DFT results

## orthorhombic SrCO3 (001)/monoclinic Ba2Bi2O5 (100) heterojunction
r2SCAN+rVV10 with HSE06 band edges results
valence band offset ΔEv (positive if lower in Ba2Bi2O5): -0.719 eV
conduction band offset ΔEc (positive if lower in Ba2Bi2O5): 2.95 eV

## film of tetragonal SmSF (001) on cubic InP (100)
r2SCAN+rVV10 results
interfacial work of separation: 0.302 J m-2
minimum distance across the interface d_min: 2.93 Å
interface dipole barrier: 0.256 eV

## P6222 NbSi2(0001) on Fm-3m TaN(100)
r2SCAN+rVV10 results
interfacial work of separation: 2.76 J m-2
minimum distance across the interface d_min: 2.27 Å
contact potential: 1.03 eV

## film of γ-Sr2GeSe4 (010) on tetragonal GeO2 (100)
r2SCAN+rVV10 results
interfacial work of separation: 0.426 J m-2
minimum distance across the interface d_min: 2.49 Å
interface dipole barrier: -1.46 eV

## C2/m Ga2O3(100) on P42/mnm GeO2(110)
r2SCAN+rVV10 results
interfacial work of separation: 0.631 J m-2
minimum distance across the interface d_min: 2.08 Å
interface dipole barrier: 0.953 eV

## cubic BaSnO3 (110)/monoclinic BaTi2O5 (10-1) heterojunction
r2SCAN+rVV10 with HSE06 band edges results
valence band offset ΔEv (positive if lower in BaTi2O5): -0.556 eV
conduction band offset ΔEc (positive if lower in BaTi2O5): -1.54 eV

## Pnma Ca2GeO4(101) on P-4m2 HgCdTe2(001) [zincblende (100)]
r2SCAN+rVV10 results
interfacial work of separation: 0.608 J m-2
minimum distance across the interface d_min: 2.22 Å
interface dipole barrier: -1.10 eV

## orthorhombic perovskite ScAlO3
r2SCAN0 results
calculated smallest valence-to-conduction band separation at the same k-point: 7.97 eV
ρ: 4.37 g cm⁻³
ΔE vs. competing phases: 15 meV/atom
lab value: density 4.28 g/cm³ (perovskite)

## film of B2 PrHg (110) on B2 PrCd (110)
r2SCAN+rVV10 results
interfacial work of separation: 1.95 J m-2
minimum distance across the interface d_min: 3.30 Å
contact potential: -0.151 eV

## Cmcm HfSi2(010) on I-42m Cu2ZnGeSe4(001)
r2SCAN+rVV10 results
minimum distance across the interface d_min: 2.46 Å
interface dipole barrier: -0.380 eV

## film of cubic Li2S (110) on orthorhombic CaSnO3 (001)
r2SCAN+rVV10 results
interfacial work of separation: 1.32 J m-2
minimum distance across the interface d_min: 1.75 Å
interface dipole barrier: -0.589 eV

## film of face-centered cubic Al (111) on hexagonal Al5C3N (0001)
r2SCAN+rVV10 results
minimum distance across the interface d_min: 2.11 Å
interface dipole barrier: 0.735 eV

## cubic CsPbBr3 (100) contacted by B2 PrHg (100)
r2SCAN+rVV10 with HSE06 band edges results
remark: this method failed a lab check: a barrier's change between two metals on one substrate; 4f levels left out
p-type Schottky barrier height: 0.980 eV

## film of cubic TiC (100) on hexagonal CdSe (10-10)
r2SCAN+rVV10 results
minimum distance across the interface d_min: 1.99 Å
interface dipole barrier: -0.259 eV

## CaSnO3–CaxPb1−xSnO3 (x = 0.5) heterointerface, coherently strained to (001)-oriented BaTiO3
a dielectric-dependent hybrid with spin–orbit coupling results
remark: this method failed a lab check: barrier for electrons
conduction band offset ΔEc (positive if lower in CaSnO3): 0.0755 eV

## monoclinic Ga4GeO8 (201) contacted by CsCl-type HoRh (110)
r2SCAN+rVV10 with HSE06 band edges results
remark: this method failed a lab check: a barrier's change between two metals on one substrate; 4f levels left out
n-type Schottky barrier height: 0.151 eV
p-type Schottky barrier height: 4.10 eV